DFT results

[MACE-MPA-0 (machine-learned potential)] BiSbO2S2 in Cmmm, No. 65: energy of formation = -0.59 eV per atom
[PET-OMat-S (machine-learned potential)] InSc2BN4 in Cmmm, No. 65: energy of formation = -0.49 eV per atom
[rSCAN] InGa2As3 in C222 (remark: doubtful: it includes the strain energy of another functional's geometry): energy of formation = -0.42 eV per atom
[revPBE] ordered Hf0.75Zr0.25O2 in P2/m, No. 10 (remark: doubtful: it includes the strain energy of another functional's geometry): energy of formation = -3.37 eV per atom